* wurtzite gallium(III) nitride in P6_3mc, #186, Mo replacing Ga, charge +2, spin 1/2, about Cs symmetry, nucleus: Ga with 4 N at 1.92 to 2.01 Å, 3.26 Å from the atom with the most spin, mean of 2 alike: HSE06 hybrid DFT (remark: the isotropic part lacks core polarization) isotropic hyperfine parameter a(⁶⁹Ga) 66.1 MHz, axial hyperfine coupling constant b of ⁶⁹Ga (with A∥ = a + 2b) 4.97 MHz
* indium gallium oxide (amorphous, 1 In per 5 Ga), O atom (bonded to 3 Ga; 3.53 Å from the defect) at interstitial H (charge -1; as H on metal; nearest metals Ga at 1.5 Å, Ga at 2.3 Å, Ga at 2.9 Å, Ga at 3.3 Å and In at 3.4 Å): HSE06 on r²SCAN geometries (remark: such values missed their lab check; a learned potential made the glass; usually not the lowest form at this charge) ¹⁷O quadrupolar coupling constant C_Q 5.16 MHz
* hexagonal La2O3 in P-3m1, Hf on La's site next to interstitial O, charge 0, spin 1/2, about Cs symmetry, nucleus: La with 8 O at 2.38 to 2.97 Å, 2.97 Å from the atom with the most spin, mean of 2 alike: r²SCAN on HSE06 geometries (remark: this charge is never the stable one) Voronoi atomic spin population ρ -0.008 electrons
* YAG (yttrium aluminum garnet), vanadium replacing Al, 16a site, CN = 6 (O), d_avg = 1.92 Å: DD-RSH-CAM (remark: a charge may not be stable; the carriers may be the host's own; this method missed its lab check) minimum stable charge q_min -2 e
* TiTaN2 in I41/amd, Ge on Ti's site, an ordered alloy: PBEsol on r²SCAN geometries (remark: not checked against measurements) solution energy of Ge relative to bulk Ge and bulk Ti 5.40 eV
* F-doped silicon oxide (SiOF) with 7 at.% F (amorphous Si36F8O68 model), reaction Si-O + H2S → Si-SH + H-O of one molecule with one Si-O bond, at one typical 1.62 Å bond of the attacked SiO4 unit, leaving O shared by 2 Si with a bond angle of 142°, transition-state values: r²SCAN+rVV10 (remark: the glass is a bond-switching model) q_Bader(attacked Si) 3.20 e, Bader effective charge of the departing O atom -1.54 e, Bader charge on the S atom of the molecule -0.49 e, QTAIM charge of the transferred H atom 0.52 e
* zinc blende boron phosphide in F-43m, #216, K replacing B, each chemical potential set to the energy per atom of the pure element: rev-vdW-DF2 with HSE06 band edges (remark: not converged with the cell's size; not checked against measurements) defect formation energy E^f for a mid-gap Fermi level 8.71 eV, equilibrium charge state for a mid-gap Fermi level 0.00 e
* bare Ni(111) surface, ordered monolayer of the thiol C11H24OS (R-SH → RS* + ½ H2, R = 11-hydroxyundecyl), coverage 3.85 molecules nm⁻², 1 per surface cell: BEEF-vdW on rev-vdW-DF2 geometries (remark: not checked against measurements; uncertain by about 0.2 μB) coating-induced spin moment change of the ferromagnetic slab -0.2 μB per molecule
* Re + Os system (two neutral atoms in free space), for the lowest-energy unrestricted determinant found: scalar-relativistic MP2 (remark: unlike r2SCAN's) net unpaired electron count at an internuclear distance of 1.6 Å 1
* [1-10]-axis Σ11 (332) symmetric tilt CSL boundary with boron solute atoms in body-centred cubic tungsten, interstitial site, solute coverage 1.06 atoms/nm²: r²SCAN + Landauer transport (remark: this method missed its lab check on pure metals' clean boundaries; the functionals differ widely on the added resistance; may not be converged) solute contribution to the specific grain boundary resistance -0.090 fΩ m², RA 1.65 fΩ m², mean electron reflectance 58.1 %, Landauer conductance per unit area 0.3519 ×10¹⁵ S/m²
* formation of H3PO4 and Si(OH)3(OOH) from Si(OH)3(OP(O)(OH)2) and H2O2 in aqueous solution, purely implicit solvation in pure water, undissociated molecules at 1 M: PBE0-D3(BJ)/SMD//B3LYP-D4 (remark: checked against only a few measurements) Δ_rG(25 °C) 18.2 kJ/mol
* HZO in Pc, #7, Sc replacing Hf next to the H interstitial, polar orthorhombic phase, Hf and Zr in alternate (001) planes, charge +1, spin 1/2, about C1 symmetry, nucleus: Zr with 7 O at 2.02 to 2.28 Å, 2.28 Å from the atom with the most spin: r²SCAN on HSE06 geometries (remark: the isotropic part lacks core polarization; in a test radical the isotropic part was over 25% off the all-electron value) ⁹¹Zr dipolar hyperfine term T (A∥ = a_iso + 2T) 0.35 MHz
* clean Cu(111) surface, C atom (in C5O5W; bonded to O and W, and to Cu of the surface; one of 2 alike) of the adsorbed product of the step W(CO)6 → W(CO)5* + CO*, at a coverage of 1.14/nm²: r²SCAN ΔSCF on r²SCAN+rVV10 geometries (remark: its lab check passed, but had no case like this; the product may have lower forms) C 1s binding energy (referenced to the Fermi level, calibrated to one measured line) 285.97 eV
* CH3CH(CH2)CH3 ligand dissociation Al(CH3CH(CH2)CH3)3* → Al(CH3CH(CH2)CH3)2* + CH3CH(CH2)CH3* on the Al/Ni-terminated (110) surface of NiAl at a PF3 precoverage of 1.8 nm⁻², supercell area of 1.64 nm²: optB88-vdW//rev-vdW-DF2 (remark: the same calculation in rev-vdW-DF2 missed its lab check on clean surfaces' barriers; the saddle has no imaginary mode on a rigid slab; the clean surface's value is doubtful) transition-state energy relative to that on the clean surface, both referenced to the gas phase -0.19 eV
* gas-phase reaction of MoBr4 with (CH3)3CNH2 to form Mo((CH3)3CNH)Br3 by proton transfer and HBr elimination: r²SCAN-D4//ωB97X-D3(BJ) (remark: the same calculation in ωB97M-V missed its lab check on activation energies) Δ‡H at 298 K (triplet PES, referenced to separated reactants) 30.4 kJ/mol
* aluminum arsenide in F-43m, #216, (111)[11-2] shear at a constant hydrostatic pressure of 4 GPa, other stress components relaxed, stress and strain relative to the hydrostatic state: r2SCAN meta-GGA ΔH_strain at 21% shear strain 82.4 meV/atom, ΔH_strain at 24.5% shear strain 107.0 meV/atom, ΔH_strain at 28% shear strain 133.4 meV/atom, ΔH_strain at 31.5% shear strain 161.2 meV/atom, ΔH_strain at 35% shear strain 189.6 meV/atom, ΔH_strain at 38.5% shear strain 218.3 meV/atom
* gallium zinc oxide (amorphous, 1 Ga per 1 Zn), H atom (neighbours Ga at 1.69 Å (which has 2 O), Zn at 1.90 Å (3 O), Zn at 1.90 Å (4 O); nearest O at 2.47 and 2.55 Å) at an O vacancy holding one H (charge -1; as H on metal; the missing O was bonded to 2 Ga and 2 Zn; nearest metals Ga at 1.1 Å, Ga at 1.7 Å, Zn at 2.3 Å, Zn at 2.4 Å and Zn at 3.5 Å): HSE06 on r²SCAN geometries (remark: such values missed their lab check, which had only other elements; a learned potential made the glass; metals trap two of the electrons) ²H quadrupole coupling constant C_Q 0.047 MHz, quadrupolar asymmetry 0.60
* α-cristobalite SiO2(101) with a single-silanol density of 4.9 nm⁻², band of the O-H stretch of weakly hydrogen-bonded OH bonded to Si (the lower in wavenumber of 2 such; one mode per cell) at the reacting site after the step La-O-H* + HfCl4 → La-O-HfCl3* + HCl (earlier: LaCp3 binds at O-H and loses Cp as CpH, then H2O replaces the grafted group's Cp with OH, releasing CpH (twice)), 1.6 nm² surface cell: r²SCAN+rVV10 (remark: such values missed their lab check in r2SCAN+rVV10; the product may have lower forms) harmonic wavenumber 3690 cm^-1, harmonic frequency with H replaced by D 2687 cm^-1
* aqueous complex formation ([Pb(H2O)6]^2+ + HPO4^2- = [Pb(HPO4)(H2O)4] + 2 H2O), ligand, in any protonation state: phosphate: r²SCAN-D4/SMD//B3LYP-D4 with no outer waters (remark: the same calculation in ωB97M-V/SMD missed its lab check; the method's mean absolute error on like measurements is 10.1 log units) log10 K_assoc at T = 25 °C 14.7
* ZrSi2 in Cmcm, Cl trapped at a vacancy of Zr, Cl next to 3 Zr and 7 Si, host Si displaced off the lattice sites: r2SCAN meta-GGA (remark: rough, from a coarse k-mesh) relaxation volume 10.4 Å^3
* amorphous InGaZnO4 surface model (OH coverage = 6.9 nm⁻²), band of the Al-O stretch of O bonded to Al, In and Zn (mixed with the Zn-O stretch of O bonded to Al, In and Zn; the higher in wavenumber of 2 such; one mode per cell) at the reacting site after the step O-H* + O-AlCl2* → (O)2AlCl* + HCl (earlier: AlCl3 monomer binds at O-H and loses Cl as HCl), 1.2 nm² surface cell: r²SCAN+rVV10 (remark: not checked against measurements; one small patch, and a learned potential made the glass; other bonds also changed, which the equation doesn't show; the product may have lower forms) IR intensity per cell with the field normal to the surface 54 km/mol
* interstitial F in amorphous In-Ga-Zn oxide (In:Ga:Zn = 2:1:3), at a site where it rests at charge -1 as a fluoride ion, with F bonded to Zn at 2.06 Å, Zn at 2.06 Å, Fermi level at the conduction band minimum, against ½F2: r2SCAN meta-GGA (remark: a learned potential made the glass; not checked against measurements; one site in one model; includes a lasting rearrangement of the glass) formation energy at charge -1 -3.09 eV
* indium zinc oxide (amorphous, 2 In per 1 Zn), In atom (bonded to 6 O; 3.06 Å from the defect) at interstitial H (charge +1; as a hydroxyl; nearest metals Zn at 2.5 Å, In at 2.6 Å, In at 2.7 Å, In at 3.1 Å and Zn at 3.1 Å): HSE06 on r²SCAN geometries (remark: such values missed their lab check, which had only other elements; a learned potential made the glass; includes a lasting rearrangement of the glass) C_Q(¹¹⁵In) -261 MHz
* indium zinc oxide (amorphous, 1 In per 1 Zn), O atom (neighbours Zn at 2.02 Å (which has 5 O), Zn at 2.05 Å (5 O), In at 2.23 Å (5 O), In at 2.31 Å (6 O); 2.51 Å from the defect) at an O vacancy with one H 2.0 Å away (charge -1; as H on metal; the missing O was bonded to 3 In and 1 Zn; the metals nearest to the vacant site are Zn at 1.5 Å, In at 2.0 Å, In at 2.3 Å, In at 2.8 Å and In at 3.0 Å): LAK ΔSCF on r²SCAN geometries (remark: not checked against measurements; a learned potential made the glass; it may ionize in a larger cell; metals trap two of the electrons, and in HSE06 such forms are almost never as stable as charge +1; without the cell's charged background, about 0.2 eV higher per unit of positive charge) E_B(O 1s) − ⟨E_B(O 1s, defect-free film)⟩ -1.11 eV
* atomic H adsorbed on Si-terminated tetragonal MoSi2(112) precovered with 4.8 H per nm², 1.65 nm² cell: rev-vdW-DF2 nearest surface Mo distance from adsorbate H 1.76 angstrom, nearest surface Si distance from adsorbate H 1.87 angstrom
* (01-12) GaF3 at the fivefold site, ligand transfer F* + GeCl4 → Cl* + GeFCl3, which hands Cl to a top Ga atom (originally bonded to 5 F), 2.01 nm² supercell: RPBE//r²SCAN+rVV10 (remark: r2SCAN+rVV10 missed its lab check on barriers) activation energy E_a, referenced to the adsorbed state 0.69 eV, TS energy relative to separated reactants 1.11 eV, energy barrier of the back reaction from the adsorbed products 0.28 eV
* gas-phase reaction BCl2F + HF → BClF2 + HCl: transition-state theory with Eckart tunneling on PBE0-D3(BJ)//ωB97X-D3(BJ) (remark: the same calculation in ωB97M-V missed its lab check on rates) log10 of the high-pressure-limit rate constant (cm³ molecule⁻¹ s⁻¹) at 100 °C -19.6, log10 of the high-pressure-limit rate constant (cm³ molecule⁻¹ s⁻¹) at 200 °C -18.2, log10 of the high-pressure-limit rate constant (cm³ molecule⁻¹ s⁻¹) at 300 °C -17.3, log10 of the high-pressure-limit rate constant (cm³ molecule⁻¹ s⁻¹) at 400 °C -16.5
* indium zinc oxide (amorphous, 5 In per 1 Zn), O atom (bonded to 4 In at 2.11 to 2.49 Å) (the higher in coupling of 2 such), pristine, quenched model 5: HSE06 on r²SCAN geometries (remark: such values missed their lab check; a learned potential made the glass) ¹⁷O quadrupolar coupling constant C_Q 3.10 MHz
* reaction Ir(EtCp)(cod)* + O* → Ir(cyclo[CCH2CH2CHCHCH2CH2CH])(EtCp)* + OH* on Ir(100), cod: 1,5-cyclooctadiene: rev-vdW-DF2 (remark: this method puts whole depositions too far uphill; an adsorbate's ring lies on the surface, and has nearly left its metal) ΔE_rxn (species adsorbed separately) -3.53 eV
* 4H-silicon carbide, S replacing C next to the N interstitial, at the h site of C, total magnetic moment 1 μ_B for q = 0 and 0 μ_B for q = -1, metastable configuration for q = 0: HISS (remark: one charge is never the lowest (negative U); such values missed their lab check) emission linewidth at 0 K for electron capture by the 0 charge state 0.56 eV, emission FWHM at 0 K for hole capture in charge state -1 0.42 eV
* α-AlF3(01-12) (CN = 5 site), ligand transfer F* + AlH(CH3)2 → H* + AlF(CH3)2, which hands H to a top Al atom (originally bonded to 5 F), 1.92 nm² supercell: r²SCAN+rVV10 (remark: not checked against measurements) ΔE_ads before reaction (negative if bound) -2.55 eV, energy of the separated products relative to the separated reactants 0.42 eV, energy of reaction from the isolated reactants to the adsorbed products, without desorption -2.10 eV, energy to desorb the gaseous product 2.53 eV
* atomic nitrogen incorporated interstitially just below the Al-terminated (110) facet of Al3Ti, N coverage 5.7 atoms/nm² (4 per cell), most weakly bound atom at its most stable site 2.15–5 Å below the surface, the rest staying adsorbed: BEEF-vdW on rescaled rev-vdW-DF2 geometries (remark: the same calculation in rev-vdW-DF2 missed its lab check on pure metals) energy relative to adsorbed N 0.50 eV